Calculated properties

Compound & System & Method & Remark & Site-to-site standard deviation of the ε(+2/+1) transition level relative to the valence band maximum [eV] \\
\hline
amorphous Si3N4 & Ru on Si's site & HSE06 & this method failed its lab check in oxides; a learned potential made the glass; the carrier often lies away from the defect & 0.24 \\